When a substitutional Be impurity at the Al site in aluminum arsenide (AlAs) (substitution level 1/16) is calculated with DFT (PBEsol), the lattice constant a is 5.652 Å, the mean distance from the doped site to its 4 nearest neighbours is 2.279 Å and the change in volume per atom is -1.736 %. When the (0001) face of hexagonal titanium monocarbide (TiC) (space group No. 194) (film thickness 4.3 Å) is calculated with rVV10, the electron affinity is 3.8 eV. When a slab model of the (001) surface of nickel hydride (NiH) (ca. 9 Å thick, outermost nickel exchanged for lithium) is calculated with DFT (PBE), the density of states within about 0.2 eV of the Fermi level is 0.318 states/eV per atom. We ran DFT (PBEsol) on InGaAl2O6 (space group Cm) and found that its hole mass (harmonic mean over directions) is 3.229 m_e. We ran DFT (PBE) on the (100) face of monoclinic gallia (film thickness 6.0 Å) (remark: doubtful: it includes the strain energy of another functional's geometry) and found that its surface energy is 0.4 J/m². We ran DFT-LDA on a neutral Ge antisite on the Si site (next to 2 C) in orthorhombic Si₄C₃Ge (space group No. 25) (32 atoms per supercell, pure elements as reference) (remark: doubtful: it includes the strain energy of another functional's geometry) and found that its formation energy is 0.5 eV. When a substitutional Cu impurity at the Ni site (site 2 of 2) in orthorhombic ThNi (space group No. 62) (substitution level 1/16) is calculated with r²SCAN+rVV10 (remark: doubtful: it includes the strain energy of another functional's geometry), the substitution energy is 0.5 eV. When a neutral Pb vacancy (8-fold site) in orthorhombic lead hafnate (PbHfO₃) (space group No. 55) (40 atoms per supercell, pure elements as reference) is calculated with DFT (PBE) (remark: doubtful: it includes the strain energy of another functional's geometry), the formation energy is 4.0 eV. We ran PBE+D3(BJ) on a sheet of Ga2SeS (space group P3m1) (4 layers) and found that its ionization potential is 5.3 eV. When the (010) face of monoclinic Si₂CGe (space group No. 8) (film thickness 3.4 Å) is calculated with PBEsol+D3(BJ), the calculated band gap is 0.8 eV. When a substitutional I impurity at the Te site in trigonal Hf₂SSe₂Te (space group No. 156) (substitution level 1/4) is calculated with r²SCAN+D3(BJ) (remark: doubtful), the density of states within about 0.4 eV of the Fermi level is 0.194 states/eV per atom. We ran HSE06 hybrid DFT on a neutral N vacancy (site 1 of 2) in β-silicon nitride (supercell of 42 atoms) and found that its calculated widest gap near the Fermi level is 3.122 eV, its calculated gap between filled and empty levels is 0.000 eV, its net spin moment of the cell is 1 μB and its largest spin moment on one atom is 0.111 μB. In experiments on undoped Si3N4 (amorphous), the band gap is 5.0 eV (stoichiometric). We ran RPBE on a slab model of the (111) surface of CaSr₃ (~14 Å thick) and found that its work function is 2.6 eV. When monoclinic Sn₃Ge₆Se₄S₂Te₃ (space group No. 8) is calculated with DFT (PBE), the mean distance from Se to its 3 nearest neighbours is 2.799 Å and the mean distance from S to its 3 nearest neighbours is 2.641 Å. We ran MACE-MPA-0 (machine-learned potential) on rhombohedral Mg₅S₄Te (space group No. 166) and found that its formation energy is -1.3 eV per atom. When Al substituting for Ge (site 2 of 2) in Ge5HfN8 (space group I-4) (1 in 10) is calculated with DFT (PBE), the calculated widest gap near the Fermi level is 1.874 eV and the calculated gap between filled and empty levels is 0.000 eV. We ran rVV10 on a substitutional As impurity at the S site in tetragonal Cd₂SSe (space group No. 129) (substitution level 1/8) and found that its density of states within about 0.4 eV of the Fermi level is 0.318 states/eV per atom. We ran RPBE on orthorhombic PdNiGeSi (space group No. 31) and found that its density of states within about 0.2 eV of the Fermi level is 0.278 states/eV per atom. We ran DFT (PBE) on the (100) face of tetragonal TaVN (space group No. 129) (film thickness 6.1 Å) and found that its work function is 3.8 eV. We ran DFT (PBEsol) on the (010) face of orthorhombic Pd₂SiGe (space group No. 26) (film thickness 18.5 Å) and found that its mean distance to the nearest neighbour is 2.440 Å, its distance between the film's outermost nuclei is 17.19 Å and its shortest distance between two atoms is 2.359 Å. We ran DFT (PBE) on a 2D slab of LaLuTe₆ and found that its formation energy is -0.9 eV per atom. When the (101̄0) face of rhombohedral WTiC₂ (space group No. 166) (film thickness 4.4 Å) is calculated with DFT (PBE), the surface energy is 3.4 J/m². We ran r2SCAN meta-GGA on a substitutional Br impurity at the Te site in wurtzite cadmium telluride (substitution level 1/18) (remark: doubtful: it includes the strain energy of another functional's geometry) and found that its substitution energy is 0.6 eV. We ran DFT (PBEsol) on the (112̄0) face of wurtzite SiGe (space group No. 186) (hydrogen-terminated film, 3.9 Å thick) and found that its ionization potential is 5.5 eV. When the (0001) face of hexagonal lanthanum(III) oxide (film thickness 6.0 Å) is calculated with DFT (PBEsol), the ionization potential is 5.6 eV. When tetragonal niobium tetratelluride (NbTe₄) (space group No. 124) is calculated with PET-MAD-S 1.6 (machine-learned potential), the highest zone-centre vibration of the computed cell is 204.0 cm⁻¹. We ran WC on monoclinic W₂MoGeSi₅ (space group No. 8) (remark: doubtful) and found that its density of states within about 0.2 eV of the Fermi level is 0.105 states/eV per atom. When a neutral Cd vacancy in cubic rubidium cadmium trifluoride (supercell of 40 atoms) is calculated with DFT (PBEsol) (remark: doubtful), the net spin moment of the cell is 0.000 μB. We ran TPSS on substitutional As in silicon (Si) (substitution level 1/32) and found that its calculated widest gap near the Fermi level is 0.566 eV and its calculated gap between filled and empty levels is 0.000 eV. In the lab, undoped Si (cubic, Fd-3m) shows a band gap of 1.12 eV (298 K). When the (100) face of tetragonal VRuN (space group No. 119) (film thickness 6.1 Å) is calculated with MACE-MPA-0 (machine-learned potential), the surface energy is 1.4 J/m². We ran rev-vdW-DF2 on a neutral I vacancy in trigonal ferrous iodide (FeI₂) (space group No. 164) (supercell of 24 atoms) and found that its mean outward shift of the defect site's first shell of neighbours is 0.713 Å and its largest shift of a host atom is 0.893 Å. When the (010) face of orthorhombic GeSi₃ (space group No. 44) (hydrogen-terminated film, 12.8 Å thick) is calculated with HSE06@PBE, the electron affinity is 3.6 eV.